Computed values

[r2SCAN+U] K2FeCl5·H2O (space group #62): largest sphere-integrated spin magnetic moment = 3.94 μB, total energy of the lowest non-AM ordering minus that of the lowest AM ordering = -5.0 meV per magnetic atom; vs experimental value: ordered moment 3.9 μB (for Fe, neutron powder diffraction)
[r2SCAN+U] Na2UF6 (space group P321): largest sphere-integrated spin magnetic moment = 1.68 μB
[r2SCAN meta-GGA] GaSnV (space group #62): largest sphere-integrated spin magnetic moment = 1.65 μB
[r2SCAN meta-GGA] CoIrZr2 (space group #38): largest sphere-integrated spin magnetic moment = 1.08 μB
[r2SCAN meta-GGA] Bi2CrTi6 (space group #189): largest sphere-integrated spin magnetic moment = 1.83 μB
[r2SCAN meta-GGA] EuHf2O6Sr (space group #65): largest sphere-integrated spin magnetic moment = 6.79 μB
[r2SCAN+rVV10] Ac2CeNa3Se6 (space group #12): largest sphere-integrated spin magnetic moment = 1.02 μB
[r2SCAN+U] CuF7HfK (space group #63): largest sphere-integrated spin magnetic moment = 0.80 μB, total energy of the lowest non-AM ordering minus that of the lowest AM ordering = -22 meV per magnetic atom
[r2SCAN+U] Ba2MnO6Ta (space group #62): largest sphere-integrated spin magnetic moment = 3.38 μB, total energy of the lowest non-AM ordering minus that of the lowest AM ordering = -17 meV per magnetic atom
[r2SCAN+U] AgMnO4Pd (space group #74): largest sphere-integrated spin magnetic moment = 3.44 μB, average spin splitting within 1 eV below the valence band maximum = 0.053 eV, average spin splitting within 1 eV above the conduction band minimum = 0.050 eV, total energy of the lowest non-AM ordering minus that of the lowest AM ordering = 1.4 meV per magnetic atom
[r2SCAN meta-GGA] FeMn6Ru5 (space group #71): largest sphere-integrated spin magnetic moment = 3.46 μB
[r2SCAN meta-GGA] AgCa2O6W (space group #14): largest sphere-integrated spin magnetic moment = 0.39 μB, total energy of the lowest non-AM ordering minus that of the lowest AM ordering = -9.1 meV per magnetic atom
[r2SCAN+U] Mn2O14P4Si (space group #15): largest sphere-integrated spin magnetic moment = 4.21 μB, average spin splitting within 1 eV below the valence band maximum = 0.007 eV, average spin splitting within 1 eV above the conduction band minimum = 0.009 eV, total energy of the lowest non-AM ordering minus that of the lowest AM ordering = 0.0 meV per magnetic atom
[r2SCAN+U+rVV10] Br6KMn2Tl (space group #15): largest sphere-integrated spin magnetic moment = 4.40 μB, total energy of the lowest non-AM ordering minus that of the lowest AM ordering = -0.5 meV per magnetic atom
[r2SCAN meta-GGA] Al3Fe2La (space group #63): largest sphere-integrated spin magnetic moment = 2.40 μB, total energy of the lowest non-AM ordering minus that of the lowest AM ordering = -352 meV per magnetic atom
[r2SCAN meta-GGA] AsCoGaO (space group #129): largest sphere-integrated spin magnetic moment = 0.16 μB
[r2SCAN+U] BaO6SrWY (space group #2): largest sphere-integrated spin magnetic moment = 0.43 μB
[r2SCAN meta-GGA] B4Co4Y (space group #137): largest sphere-integrated spin magnetic moment = 0.79 μB, total energy of the lowest non-AM ordering minus that of the lowest AM ordering = -32 meV per magnetic atom
[r2SCAN meta-GGA] Mn3NSi (space group #63): largest sphere-integrated spin magnetic moment = 2.82 μB
[r2SCAN meta-GGA] Cu4NiGe2S7 (space group C2): largest sphere-integrated spin magnetic moment = 1.20 μB
[r2SCAN meta-GGA] MnRuY (space group #74): largest sphere-integrated spin magnetic moment = 3.58 μB, average spin splitting within 1 eV below the valence band maximum = 0.154 eV, average spin splitting within 1 eV above the conduction band minimum = 0.23 eV, maximum current spin polarization = 8 %, total energy of the lowest non-AM ordering minus that of the lowest AM ordering = 59 meV per magnetic atom
[r2SCAN+U] CoFeO7P2 (space group #1): largest sphere-integrated spin magnetic moment = 3.45 μB
[r2SCAN meta-GGA] YCoRu (space group Imma): largest sphere-integrated spin magnetic moment = 1.67 μB, average spin splitting within 1 eV below the valence band maximum = 0.224 eV, average spin splitting within 1 eV above the conduction band minimum = 0.17 eV, maximum current spin polarization = 73 %, total energy of the lowest non-AM ordering minus that of the lowest AM ordering = 19 meV per magnetic atom
[r2SCAN+U+rVV10] CdCl2Cu2O8Te3 (space group #13): largest sphere-integrated spin magnetic moment = 0.70 μB, total energy of the lowest non-AM ordering minus that of the lowest AM ordering = -6.6 meV per magnetic atom